zinc manganese indium selenide (ZnMnIn₄Se₈) (space group P-4) / r2SCAN+rVV10 / In 5p electron count per atom (filled states): 1.6 / Se 4p electron count per atom (filled states): 4.6 / occupied Se 4p band centre relative to the VBM: -2.27 eV
BaNd2Ti3O10 (space group Cmcm) / r2SCAN / O 2p electron count per atom (filled states): 4.9 / occupied O 2p band centre relative to the VBM: -2.13 eV
gallium tin fluoride (Ga₂SnF₈) (space group P-3m1) / r2SCAN / Sn 5p electron count per atom (filled states): 0.6 / occupied Sn 5p band centre relative to the VBM: -4.78 eV / F 2p electron count per atom (filled states): 5.6 / occupied F 2p band centre relative to the VBM: -3.62 eV
Rb2SrCr2O8 (space group R-3m) / r2SCAN / Rb 4p electron count per atom (filled states): 6.0 / occupied Rb 4p band centre relative to the VBM: -8.15 eV / Cr 3d electron count per atom (filled states): 3.9 / occupied Cr 3d band centre relative to the VBM: -3.34 eV / O 2p electron count per atom (filled states): 4.8 / occupied O 2p band centre relative to the VBM: -1.75 eV
BaMnSe2 (space group P21/c) / r2SCAN+rVV10 / Ba 5p electron count per atom (filled states): 6.0 / occupied Ba 5p band centre relative to the VBM: -12.61 eV / Mn 3d electron count per atom (filled states): 5.4 / occupied Mn 3d band centre relative to the VBM: -2.59 eV / Se 4p electron count per atom (filled states): 5.3 / occupied Se 4p band centre relative to the VBM: -2.06 eV
VOF3 (space group Cm) / r2SCAN+rVV10 / V 3d electron count per atom (filled states): 2.7 / occupied V 3d band centre relative to the VBM: -3.16 eV / O 2p electron count per atom (filled states): 4.5 / occupied O 2p band centre relative to the VBM: -1.70 eV / F 2p electron count per atom (filled states): 5.4 / occupied F 2p band centre relative to the VBM: -2.28 eV
Ca₂Rh₃PtSn₄ intermetallic (space group P-4m2) / r2SCAN / Sn 5p electron count per atom (filled states): 2.8 / occupied Sn 5p band center relative to the Fermi level: -3.31 eV
CaZn₄ intermetallic (space group I4/mmm) / r2SCAN / Zn 3d electron count per atom (filled states): 10 / occupied Zn 3d band center relative to the Fermi level: -7.65 eV
strontium palladium antimonide (Sr₂Pd₁₂Sb₇) (space group P-3) / r2SCAN / Pd 4d electron count per atom (filled states): 9.4 / occupied Pd 4d band center relative to the Fermi level: -3.18 eV / Sb 5s electron count per atom (filled states): 1.6 / occupied Sb 5s band center relative to the Fermi level: -10.05 eV / Sb 5p electron count per atom (filled states): 3.5 / occupied Sb 5p band center relative to the Fermi level: -3.77 eV
Ba₅(AsO₄)₂(SO₄)S (space group Pm) / r2SCAN / S 3p electron count per atom (filled states): 3.3 / occupied S 3p band centre relative to the VBM: -1.56 eV / O 2p electron count per atom (filled states): 5.0 / occupied O 2p band centre relative to the VBM: -4.04 eV
cesium gallium sulfide (Cs₃GaS₃) (space group C2/m) / r2SCAN+rVV10 / Cs 5p electron count per atom (filled states): 5.9 / occupied Cs 5p band centre relative to the VBM: -7.87 eV / Ga 4s electron count per atom (filled states): 1.0 / occupied Ga 4s band centre relative to the VBM: -6.72 eV / Ga 4p electron count per atom (filled states): 1.8 / S 3p electron count per atom (filled states): 5.0
rhodium germanide (RhGe) (space group P2₁/c) / r2SCAN / Rh 4d electron count per atom (filled states): 8.4 / occupied Rh 4d band center relative to the Fermi level: -3.15 eV / Ge 4s electron count per atom (filled states): 1.4 / occupied Ge 4s band center relative to the Fermi level: -9.51 eV / Ge 4p electron count per atom (filled states): 2.6 / occupied Ge 4p band center relative to the Fermi level: -4.57 eV